At the PBEsol level, hexagonal SiSn (P63mc) (+2% biaxial strain in the (0001) plane) shows a strain energy of 9.009 meV atom⁻¹ and a half-trace of the in-plane stress tensor (compression negative) of 2.522 GPa. At the HSE06 level, monoclinic K2CdThS4 (P2/m) (remark: doubtful: it includes the strain energy of another functional's geometry) shows a formation enthalpy of -1.53 eV per atom. According to r²SCAN, hexagonal ThTl2F6 (P-62m) (remark: doubtful) has a directionally averaged hole effective mass (harmonic mean) of 1.557 mₑ. According to LAK, Li2SnS3 (Imm2) (remark: doubtful: it includes the strain energy of another functional's geometry) has a formation enthalpy of -1.12 eV per atom. According to SCAN0, Na2InGaS4 (I-4) has a theoretical energy gap of 4.31 eV. At the r2SCAN+D3(BJ) level, SnZrS2Te2 (Cm) shows a mean atomic volume of 28.2 Å³/atom. At the r²SCAN level, monoclinic Ga3InAsSb2P (Pm) shows a ⟨d_NN⟩ (In site, 4-fold coordination) of 2.661 Å. According to HSE06, orthorhombic La4CuIn3 (Pmm2) (-0.5% uniaxial strain along [010]) has a DOS within ~0.2 eV of E_F of 0.711 states/eV per atom, a strain energy of 0.077 meV atom⁻¹ and a uniaxial stress σ (positive in tension) of -0.210 GPa. According to LDA, tetragonal SrHf2Pt2 (I4/mmm) has a mean atomic volume of 22.2 Å³/atom. According to HSE06, tetragonal MgZn4SSe4 (I-4m2) (+2% uniaxial strain along [001], other dimensions held) has a mean nearest-neighbor separation of 2.467 Å, a smallest first-neighbour distance of selenium of 2.481 Å and a longest Se–neighbour distance in the first coordination sphere of 2.572 Å. At the MACE-MPA-0 (machine-learned potential) level, hexagonal LaAuSi (P63mc) (remark: doubtful) shows a formation enthalpy of -0.86 eV per atom. According to PBEsol+D3, rhombohedral In2TeSe (R3m) has a modulus of rigidity (Hill average) of 15.68 GPa, an E_VRH of 40.43 GPa, an elastic stiffness constant C11 of 61.01 GPa, an elastic stiffness constant C12 of 21.76 GPa, an elastic stiffness constant C13 of 20.09 GPa and an elastic stiffness constant C33 of 45.54 GPa. According to PBEsol, orthorhombic SrScZn4 (Pmmm) has a crystallographic density D_x of 5.598 g/cm3, a mean nearest-neighbor separation of 2.669 Å, an a of 3.320 Å, a lattice constant b of 4.424 Å, a lattice parameter c of 7.958 Å and a ⟨d_NN⟩ (Sr site, 14-fold coordination) of 3.207 Å. According to LDA, orthorhombic MgZn3Se4 (Amm2) has a mean atomic volume of 23.9 Å³/atom. According to r2SCAN+SOC, trigonal Al2Ga2Sb3As (P3m1) (remark: doubtful: it includes the strain energy of another functional's geometry) has a formation enthalpy of -0.29 eV per atom. According to PET-OMAD-S+D3(BJ) (machine-learned potential), tetragonal YInAl2N4 (I-4) has a modulus of rigidity (Hill average) of 55.86 GPa, an E_VRH of 150.1 GPa, an elastic stiffness constant C11 of 220.7 GPa, an elastic stiffness constant C12 of 136.3 GPa, an elastic stiffness constant C13 of 141.4 GPa and an elastic stiffness constant C33 of 174.3 GPa. At the MACE-MPA-0 (machine-learned potential) level, tetragonal LaHgAsO (P4/nmm) shows a formation enthalpy of -1.71 eV per atom. At the HISS level, monoclinic Mg3Te2S (Cc) (at 0.5 GPa) shows a theoretical energy gap of 3.61 eV. According to WC, Pb3ZnSeTe3 (Pm) (remark: doubtful: it includes the strain energy of another functional's geometry) has a formation enthalpy of -0.28 eV per atom. At the PBEsol level, tetragonal CuGa3Bi2Se2 (P-4m2) shows a bulk modulus K of 52 GPa. According to SOGGA, Ca3AlO (Pm-3m) (-1% uniaxial strain along [110]) has a lowest zone-center optical phonon frequency (negative if imaginary) of 148.7 cm⁻¹. According to rev-vdW-DF2, rhombohedral AuAlS2 (R-3m) has a bulk modulus K of 83 GPa. According to r²SCAN, triclinic InAu2AsSe4 (P1) has a theoretical energy gap of 1.42 eV. At the SevenNet-l3i5 (machine-learned potential) level, hexagonal BaCaOS (P63mc) shows a formation enthalpy of -2.33 eV per atom.